Task: estimate the r2SCAN result for CuZrSi in Pnma, orthorhombic.
Answer: root-mean-square displacement of silicon atoms along a at 298 K 0.071 Å, r.m.s. amplitude of vibration of silicon parallel to the b axis at 298 K 0.063 Å and u_rms of Si along c at 298 K 0.071 Å

Q: What does r2SCAN give for ZnAlF₅·2H₂O in Imma, orthorhombic?
A: The root-mean-square displacement of oxygen atoms along a at 298 K is 0.111 Å, the r.m.s. amplitude of vibration of oxygen parallel to the b axis at 298 K is 0.227 Å, the u_rms of O along c at 298 K is 0.113 Å, the root-mean-square displacement of hydrogen atoms along a at 298 K is 0.147 Å, the r.m.s. amplitude of vibration of hydrogen parallel to the b axis at 298 K is 0.224 Å and the u_rms of H along c at 298 K is 0.170 Å.

Task: estimate the r2SCAN+rVV10 result for ZnKAs in P6₃/mmc, hexagonal.
Answer: u_rms of K along c at 298 K 0.124 Å, √⟨u_⊥c²⟩ of K at 298 K 0.136 Å, u_rms of Zn along c at 298 K 0.114 Å, √⟨u_⊥c²⟩ of Zn at 298 K 0.099 Å, u_rms of As along c at 298 K 0.147 Å and √⟨u_⊥c²⟩ of As at 298 K 0.090 Å

Task: estimate the r2SCAN result for SrIn2O4 in Pnma.
Answer: root-mean-square displacement of strontium atoms along a at 298 K 0.074 Å, r.m.s. amplitude of vibration of strontium parallel to the b axis at 298 K 0.069 Å, u_rms of Sr along c at 298 K 0.077 Å, root-mean-square displacement of indium atoms along a at 298 K 0.066 Å, r.m.s. amplitude of vibration of indium parallel to the b axis at 298 K 0.061 Å and u_rms of In along c at 298 K 0.062 Å

Q: What does r2SCAN+rVV10 give for CsGaS3 in P21/c?
A: The root-mean-square displacement of sulfur atoms along a at 298 K is 0.161 Å, the r.m.s. amplitude of vibration of sulfur parallel to the b axis at 298 K is 0.142 Å and the u_rms of S along c at 298 K is 0.153 Å.

Task: estimate the r2SCAN result for Sr₆BP₅O₂₀ in I4̄c2, tetragonal.
Answer: u_rms of Sr along c at 298 K 0.086 Å, √⟨u_⊥c²⟩ of Sr at 298 K 0.100 Å, u_rms of B along c at 298 K 0.082 Å, √⟨u_⊥c²⟩ of B at 298 K 0.079 Å, u_rms of P along c at 298 K 0.078 Å and √⟨u_⊥c²⟩ of P at 298 K 0.082 Å

Task: estimate the r2SCAN result for IrInBiO₆ in P3̄1c, trigonal.
Answer: u_rms of Bi along c at 298 K 0.088 Å, √⟨u_⊥c²⟩ of Bi at 298 K 0.094 Å, u_rms of In along c at 298 K 0.117 Å, √⟨u_⊥c²⟩ of In at 298 K 0.067 Å, u_rms of Ir along c at 298 K 0.082 Å and √⟨u_⊥c²⟩ of Ir at 298 K 0.059 Å

Q: What does r2SCAN give for Ta₂Zn₃O₈ in C2/c, monoclinic?
A: The root-mean-square displacement of zinc atoms along a at 298 K is 0.083 Å, the r.m.s. amplitude of vibration of zinc parallel to the b axis at 298 K is 0.091 Å, the u_rms of Zn along c at 298 K is 0.097 Å, the root-mean-square displacement of tantalum atoms along a at 298 K is 0.070 Å, the r.m.s. amplitude of vibration of tantalum parallel to the b axis at 298 K is 0.072 Å and the u_rms of Ta along c at 298 K is 0.067 Å.

Q: What does r2SCAN give for PtMgAsO₆ in P3̄1c, trigonal?
A: The u_rms of O along c at 298 K is 0.076 Å and the √⟨u_⊥c²⟩ of O at 298 K is 0.069 Å.

Q: What does r2SCAN give for alpha-ZnP₂ in P4₃2₁2, tetragonal?
A: The u_rms of Zn along c at 298 K is 0.089 Å, the √⟨u_⊥c²⟩ of Zn at 298 K is 0.092 Å, the u_rms of P along c at 298 K is 0.081 Å and the √⟨u_⊥c²⟩ of P at 298 K is 0.079 Å.

Task: estimate the r2SCAN+U result for NiBa₄SbO₈ in Cmmm, orthorhombic.
Answer: root-mean-square displacement of antimony atoms along a at 298 K 0.063 Å, r.m.s. amplitude of vibration of antimony parallel to the b axis at 298 K 0.061 Å, u_rms of Sb along c at 298 K 0.063 Å, root-mean-square displacement of oxygen atoms along a at 298 K 0.094 Å, r.m.s. amplitude of vibration of oxygen parallel to the b axis at 298 K 0.088 Å and u_rms of O along c at 298 K 0.093 Å

Task: estimate the r2SCAN result for MgZn2-type Tc₂Th.
Answer: u_rms of Th along c at 298 K 0.091 Å, √⟨u_⊥c²⟩ of Th at 298 K 0.097 Å, u_rms of Tc along c at 298 K 0.080 Å and √⟨u_⊥c²⟩ of Tc at 298 K 0.102 Å